Computed values

L10 NiPt (110) surface, 9.5 Å thick by LDA → calculated band-gap energy 0.0 eV [lab value: bulk Pt0.5Ni0.5 (alloy, disordered fcc, Fm-3m): band gap 0 eV (a metal, no gap)]
CsRbKCrF6 in F-43m, cubic by PBEsol → maximum spin magnetic moment on a single atom 2.352 μB
MoSTe, 2D sheet by rSCAN (remark: doubtful) → electron affinity 4.9 eV
CaCo2Ge2 (101) surface in I4/mmm, tetragonal, 3.7 Å thick by optB86b-vdW (remark: doubtful: it includes the strain energy of another functional's geometry) → surface energy per unit area 1.6 J/m^2
orthorhombic WTe2, neutral Te monovacancy (site 3 of 4), 24-site supercell by rev-vdW-DF2 → N(E) within ~0.4 eV of EF 0.364 states/eV per atom
Mg2ZnHgSTe3 in Pmm2, orthorhombic by PBEsol → harmonic mean of the directional hole effective masses 0.505 m₀, shear modulus (VRH average) 15.34 GPa, Hill Young's modulus EH 41.17 GPa, highest Gamma-point phonon wavenumber of the calculated cell 328.0 cm⁻¹, formation energy referenced to the Pmm2 phases of Mg2Hg2STe3 and Mg2Zn2STe3 -0.999 meV/atom, isotropic Poisson ratio (VRH) 0.342
AlIn3P4 in P-43m, cubic by r2SCAN → aggregate shear-wave velocity VS 2.995 km/s, Debye temperature from elastic constants 343.1 K
WMoTe4 in Pmmn, orthorhombic, 2D sheet, 2-layer stack by rVV10 → electron affinity 3.9 eV
Sb2SSeTe in R3m, rhombohedral by LDA → formation energy -0.2 eV per atom
cuprostibite (Cu2Sb), Fe substituting for Cu (12-fold site), 1 in every 16 substituted by PBE → a 4.035 Å, lattice parameter c 6.132 Å, mean dopant–neighbour distance over the 12 closest atoms 2.712 Å, ΔV/V (per-atom volumes) -0.215 %
TiMo2S4 (010) surface in C2/m, monoclinic, 6.3 Å thick by PET-OMAD-S (machine-learned potential) → surface energy per unit area 1.1 J/m^2
Ta2NbWO6 in Cm by PBE → N(E) within ~0.4 eV of EF 0.278 states/eV per atom
MnTiO3-II, vanadium substituting for Ti, 1 in every 8 substituted by r2SCAN → total spin moment per cell 1 μB, maximum spin magnetic moment on a single atom 4.357 μB
ZrSnSe4, neutral Se monovacancy (next to 2 Sn and 1 Zr) in a sheet, 36-site supercell by PBE → work function Φ 5.5 eV
hcp Ag in P63/mmc, (0001) surface, 7.0 Å film by MACE-MPA-0 (machine-learned potential) → surface energy per unit area 0.7 J/m^2 [lab value: Ag (Fm-3m): mean surface energy 1.12 J/m² (solid at melting point)]
GeSi3C3Sn in P3m1, (11-20) surface, 8.3 Å film by LDA → mean distance to the closest neighbouring atom 1.934 Å, film thickness (nucleus to nucleus) 8.620 Å, shortest nearest-neighbor distance 1.743 Å
Pt2GeSi (010) surface in Pmc21, orthorhombic, 18.0 Å thick by r2SCAN → work function Φ 4.7 eV
InBAs2 in P3m1, trigonal, neutral As monovacancy (3-fold site), 36-atom supercell, referenced to the pure elements by LDA (remark: doubtful: it includes the strain energy of another functional's geometry) → E_form -0.4 eV
TiNbCN (11-20) surface in R3m, rhombohedral, 7.7 Å thick by MACE-MPA-0 (machine-learned potential) → surface energy per unit area 2.5 J/m^2
MoReS2Te2 in Imm2, orthorhombic, neutral Mo monovacancy, 24-site supercell by PBEsol → N(E) within ~0.4 eV of EF 0.439 states/eV per atom
Ti2VCN2 in P3m1, trigonal, neutral N monovacancy (next to 3 Ti and 3 V), 24-site supercell by r2SCAN → N(E) within ~0.4 eV of EF 0.434 states/eV per atom
CrB-type NiB (001) surface, 10.4 Å thick by PBEsol → surface energy per unit area 2.8 J/m^2
PtNiGeSi in P4mm, (110) surface, 9.5 Å film by PBE → mean distance to the closest neighbouring atom 2.423 Å, film thickness (nucleus to nucleus) 7.371 Å, shortest nearest-neighbor distance 2.357 Å
NiPdSi2 in Pmn21, orthorhombic by PBEsol (remark: without LO-TO splitting) → highest-frequency Γ mode without LO–TO splitting 435 cm⁻¹
BaPbMoWO8 in I-4 by PET-OMAD-S (machine-learned potential) → Debye temperature from elastic constants 239.8 K
2H-SnS2, 2D sheet, 2-layer stack by PBE+D3(BJ) → VBM depth below vacuum 6.7 eV [lab value: SnS2 (P-3m1): ionisation energy 6.54 eV]
MnFeGe2 (100) surface in P21, monoclinic, 4.6 Å thick by LDA → total magnetic moment per atom 1.2 μB per atom
In5GaPSb2As3 in Cm, monoclinic by WC → formation energy -0.1 eV per atom
L12 LiAl3 (311) surface, 12.1 Å thick by PBE+D3(BJ) → N(E) within ~0.2 eV of EF 0.364 states/eV per atom
HfPtSe4 in P-3m1, neutral Hf vacancy, 24-atom cell, from the pure elements by rev-vdW-DF2 → E_form 6.3 eV
NiIrGe (001) surface in P4/nmm, tetragonal, 6.1 Å thick by PBEsol → N(E) within ~0.2 eV of EF 1.124 states/eV per atom
L21 NbRu2Al, neutral Ru antisite on the Al site, 32-site supercell by r2SCAN → mean outward NN displacement Δr around the defect 0.037 Å, largest displacement magnitude among host-lattice atoms 0.037 Å